With rVV10, we obtain for W2OF8 [C2/m] (remark: without LO-TO splitting) a highest Γ-point phonon frequency of 802 cm⁻¹.
With r²SCAN, we obtain for ScBiS2 [C2/c] (-1.6% uniaxial strain parallel to [010]) (remark: without LO-TO splitting) a highest Γ-point phonon frequency of 359 cm⁻¹.